formula	system	functional	remark	Ta 4f7/2 binding energy shift relative to the substrate peak [eV]
clean, distorted cubic TaN(100) surface	surface Ta atom (bonded to 5 N, and to F of the adsorbate; 0.5 Å below the adsorbate-free surface's top heavy atom) beside reacted CH3F (split into CH3 (on Ta) and F (on Ta)), coverage 0.65 per nm²	RPBE ΔSCF on r2SCAN+rVV10 geometries	its lab check passed, but had no case like this; the thin slab distorts; the surface is metastable, as it has a lower form; the slab is probably too thin, so it may be 0.4 eV off; other products may be lower	0.33